formula; space group; system; method; remark; result
low-density non-crystalline InGaZnO4 (mass density 5.53 g/cm³); -; "Ga atom (neighbours O at 1.83, 1.85 and 1.87 Å; H at 1.63 Å; nearest metal Ga at 3.10 Å; 1.63 Å from the defect) at an O vacancy holding one H (charge +1; as H on metal; the missing O was bonded to 1 Ga and 2 Zn; nearest metals Ga at 1.7 Å, Zn at 1.8 Å, Zn at 2.4 Å, Zn at 3.3 Å and Zn at 3.4 Å)"; LAK ΔSCF on r2SCAN geometries; "not checked against measurements; a learned potential made the glass; without the cell's charged background, about 0.2 eV higher per unit of positive charge"; Ga 2p binding energy relative to the average for gallium in the defect-free film 0.48 eV
amorphous In-Ga-Zn oxide (In:Ga:Zn = 1:4:1); -; "Ga atom (neighbours O at 1.84, 1.90, 1.94, 1.96 and 2.03 Å; nearest metal Ga at 2.92 Å; 2.51 Å from the defect) at interstitial H (charge +1; as a hydroxyl; nearest metals Ga at 2.5 Å, Ga at 2.5 Å, Ga at 2.7 Å, Ga at 2.7 Å and Ga at 2.8 Å)"; HSE06 ΔSCF on r2SCAN geometries; "not checked against measurements; a learned potential made the glass; without the cell's charged background, about 0.2 eV higher per unit of positive charge"; Ga 2p binding energy relative to the average for gallium in the defect-free film 0.30 eV
wurtzite GaN; P63mc; interstitial N next to interstitial N, charge 0, atom: Ga with 5 N at 1.98 to 2.04 Å, 2.0 Å from the defect; r2SCAN ΔSCF; such values missed their lab check, which had only other elements; "Ga 2p XPS chemical shift relative to the defect-free host -0.27 eV; initial-state component of the gallium 2p XPS chemical shift, referenced to the defect-free host -0.29 eV; ΔE_B(Ga 2p) due to final-state effects (vs. the pristine host) 0.02 eV"
amorphous In-Ga-Zn oxide (In:Ga:Zn = 1:3:6); -; "Ga atom (with a share of the trapped electrons; neighbours O at 1.82, 1.88 and 1.93 Å; nearest metal Ga at 2.35 Å; 4.18 Å from the defect) at interstitial H (charge -1; as a hydroxyl; nearest metals Zn at 2.3 Å, Zn at 2.4 Å, Ga at 2.4 Å, Zn at 2.7 Å and Zn at 2.9 Å)"; r2SCAN ΔSCF; "not checked against measurements; a learned potential made the glass; metals trap two of the electrons, and in HSE06 such forms are almost never as stable as charge +1; without the cell's charged background, about 0.2 eV higher per unit of positive charge"; Ga 2p binding energy relative to the average for gallium in the defect-free film -0.47 eV
amorphous Ga2O3; -; "Ga atom (with a share of the trapped electrons; neighbours O at 1.90, 1.91 and 1.96 Å; nearest metal Ga at 2.49 Å; 1.59 Å from the defect) at an O vacancy holding one H (charge -1; as H on metal; the missing O was bonded to 3 Ga; nearest metals Ga at 1.6 Å, Ga at 1.6 Å, Ga at 2.1 Å, Ga at 3.3 Å and Ga at 3.4 Å)"; LAK ΔSCF on r2SCAN geometries; "not checked against measurements; a learned potential made the glass; metals trap two of the electrons, and in HSE06 such forms are almost never as stable as charge +1; without the cell's charged background, about 0.2 eV higher per unit of positive charge"; Ga 2p binding energy relative to the average for gallium in the defect-free film -0.32 eV
amorphous In-Ga-Zn-O (In:Ga:Zn = 2:3:1); -; "Ga atom (neighbours O at 1.79, 1.82, 1.88 and 1.96 Å; nearest metal In at 2.93 Å; 3.06 Å from the defect) at an O vacancy (charge +2; the missing O was bonded to 1 In, 1 Ga and 1 Zn; nearest metals In at 2.8 Å, Zn at 2.9 Å, Ga at 3.1 Å, In at 3.3 Å and Ga at 3.5 Å)"; LAK ΔSCF on r2SCAN geometries; "not checked against measurements; a learned potential made the glass; includes a lasting rearrangement of the glass; without the cell's charged background, about 0.2 eV higher per unit of positive charge"; Ga 2p binding energy relative to the average for gallium in the defect-free film 0.45 eV
amorphous Ga-Zn-O with Ga:Zn = 5:1; -; "Ga atom (neighbours O at 1.76, 1.84 and 1.86 Å; H at 1.62 Å; nearest metal Ga at 2.95 Å; 1.62 Å from the defect) at an O vacancy holding one H (charge +1; as H on metal; the missing O was bonded to 3 Ga; nearest metals Ga at 1.7 Å, Ga at 1.8 Å, Ga at 2.2 Å, Ga at 3.5 Å and Ga at 3.5 Å)"; LAK ΔSCF on r2SCAN geometries; "not checked against measurements; a learned potential made the glass; without the cell's charged background, about 0.2 eV higher per unit of positive charge"; Ga 2p binding energy relative to the average for gallium in the defect-free film 0.17 eV
amorphous In-Ga-Zn-O (In:Ga:Zn = 1:1:4); -; "Ga atom (with a share of the trapped electrons; neighbours O at 1.81, 1.87 and 1.88 Å; nearest metal Ga at 2.71 Å; 1.64 Å from the defect) at an O vacancy (charge 0; the missing O was bonded to 2 Ga and 1 Zn; nearest metals Ga at 1.4 Å, Ga at 1.6 Å, Zn at 1.7 Å, Ga at 3.1 Å and Ga at 3.5 Å)"; HSE06 ΔSCF on r2SCAN geometries; "not checked against measurements; a learned potential made the glass"; Ga 2p binding energy relative to the average for gallium in the defect-free film -0.20 eV
amorphous Al2O3/amorphous InGaZn4O7 heterostructure; -; "Ga atom (bonded to 3 O at 1.86 to 1.89 Å and 1 N at 1.88 Å; bonded to the added N; 0.4 Å into the amorphous Al2O3 from the interface) at an O vacancy with added NH (charge 0; at the interface) in a stack"; PBEsol ΔSCF on HSE06 geometries; "atoms' shifts narrowly missed their lab check; one small model of the interface; includes a wider rearrangement of the stack; atoms move off their sites; includes this model's interface dipole"; "gallium 2p binding energy minus its average over the interior of the amorphous InGaZn4O7 lacking the defect 0.23 eV; initial-state (IS) core-level shift ΔE_IS of Ga 2p, with the mean binding energy inside the defect-free amorphous InGaZn4O7 taken as zero 0.12 eV; Ga 2p binding energy shift arising from final-state effects, relative to the average line inside the amorphous InGaZn4O7 in the absence of the defect 0.11 eV"
amorphous In-Ga oxide (In:Ga = 2:1); -; "Ga atom (with a share of the trapped electrons; neighbours O at 1.86, 1.89 and 1.90 Å; nearest metal In at 2.64 Å; 2.92 Å from the defect) at an O vacancy holding one H (charge -1; as H on metal; the missing O was bonded to 2 In and 1 Ga; nearest metals In at 1.8 Å, In at 2.2 Å, Ga at 2.9 Å, Ga at 3.2 Å and Ga at 3.2 Å)"; r2SCAN ΔSCF; "not checked against measurements; a learned potential made the glass; it may ionize in a larger cell; metals trap two of the electrons, and in HSE06 such forms are almost never as stable as charge +1; without the cell's charged background, about 0.2 eV higher per unit of positive charge"; Ga 2p binding energy relative to the average for gallium in the defect-free film -0.67 eV
zinc-blende GaP; F-43m; P on Ga's site, charge +2, atom: Ga with 4 P at 2.34 to 2.44 Å, 3.9 Å from the defect; PBEsol ΔSCF on r2SCAN geometries; such values missed their lab check, which had only other elements; Ga 2p XPS chemical shift relative to the defect-free host 0.62 eV
amorphous In-Ga-Zn oxide (In:Ga:Zn = 1:3:2); -; "Ga atom (neighbours O at 1.81, 1.82 and 1.84 Å; H at 1.69 Å; nearest metal Ga at 2.99 Å; 1.69 Å from the defect) at an O vacancy holding one H (charge +1; as H on metal; the missing O was bonded to 3 Ga; nearest metals Ga at 1.7 Å, Ga at 1.9 Å, Ga at 2.0 Å, Zn at 3.5 Å and Zn at 3.5 Å)"; HSE06 ΔSCF on r2SCAN geometries; "not checked against measurements; a learned potential made the glass; without the cell's charged background, about 0.2 eV higher per unit of positive charge"; Ga 2p binding energy relative to the average for gallium in the defect-free film 0.24 eV
pseudomorphic Al0.25Ga0.75N on GaN(0001); -; "Ga atom (bonded to 3 N at 1.88 Å; 2.0 Å from the defect's centre; 3.5 Å into the GaN from the interface at the N face (000-1) of GaN) at interstitial H (charge +1; 5.4 Å into the GaN from the interface at the N face (000-1) of GaN) in a stack"; HSE06 ΔSCF; "atoms' shifts narrowly missed their lab check; one small model of the interface; the alloy is an ordered stand-in"; Ga 2p chemical shift relative to the same atom in the absence of the defect 1.15 eV
amorphous In-Ga-Zn-O (In:Ga:Zn = 1:2:1); -; "Ga atom (neighbours O at 1.75, 1.83, 1.84 and 2.17 Å; nearest metal Ga at 2.77 Å; 2.64 Å from the defect) at an O vacancy (charge +2; the missing O was bonded to 3 Ga; nearest metals Ga at 2.5 Å, Ga at 2.6 Å, Ga at 2.8 Å, Zn at 3.5 Å and Ga at 3.6 Å)"; HSE06 ΔSCF on r2SCAN geometries; "not checked against measurements; a learned potential made the glass; includes a lasting rearrangement of the glass; without the cell's charged background, about 0.2 eV higher per unit of positive charge"; Ga 2p binding energy relative to the average for gallium in the defect-free film 0.47 eV
amorphous In-Ga-O with In:Ga = 1:1; -; "Ga atom (neighbours O at 1.82, 1.83 and 1.90 Å; H at 1.62 Å; nearest metal Ga at 3.15 Å; 1.62 Å from the defect) at an O vacancy holding one H (charge +1; as H on metal; the missing O was bonded to 1 In and 2 Ga; nearest metals Ga at 1.7 Å, In at 2.2 Å, Ga at 2.8 Å, In at 3.4 Å and Ga at 3.6 Å)"; LAK ΔSCF on r2SCAN geometries; "not checked against measurements; a learned potential made the glass; includes a lasting rearrangement of the glass; without the cell's charged background, about 0.2 eV higher per unit of positive charge"; Ga 2p binding energy relative to the average for gallium in the defect-free film 0.13 eV
amorphous In-Ga-Zn-O (In:Ga:Zn = 3:1:1); -; "Ga atom (neighbours O at 1.80, 1.84, 1.88 and 1.88 Å; nearest metal Zn at 2.83 Å; 2.07 Å from the defect) at an O vacancy (charge +2; the missing O was bonded to 3 In and 1 Ga; nearest metals Ga at 2.1 Å, In at 2.5 Å, In at 2.5 Å, In at 2.7 Å and In at 3.3 Å)"; r2SCAN ΔSCF; "not checked against measurements; a learned potential made the glass; without the cell's charged background, about 0.2 eV higher per unit of positive charge"; Ga 2p binding energy relative to the average for gallium in the defect-free film 0.33 eV